Calculated properties

## SnMo3S2Te6 (P3m1)
r2SCAN+rVV10 results
formation energy from the elements: -0.3 eV per atom

## AsO2 (C2/m)
optPBE-vdW results
electron effective mass: 0.85 m_e